Ta4Rh [I4/m]; r²SCAN; ρ 16.08 g/cm3; ⟨dNN⟩ 2.799 Å; lattice parameter along the a axis 7.176 Å; c-axis lattice parameter 3.316 Å; mean bond length between the Rh site and its 8 nearest neighbours 2.799 Å
NaAuCl4 [C2/c]; SCAN+rVV10 (remark: doubtful); hole effective mass (harmonic mean over directions) 2.272 m0
La2Y4Li5Au [I4/mmm]; PBEsol; DOS within ~0.4 eV of EF 1.103 states/eV per atom
ScMo2AlIn3 [Cm]; PET-OMat-S (machine-learned potential); polycrystalline shear modulus in the Voigt-Reuss-Hill approximation 59.12 GPa; Hill-averaged Young's modulus 151.0 GPa; maximum zone-centre phonon frequency ω_max of the modelled cell 304.0 1/cm; energy relative to the ordered Fmm2 structure 4.036 meV per atom; isotropic Poisson ratio (VRH) 0.277; longitudinal sound speed in the polycrystalline material 5.093 km s⁻¹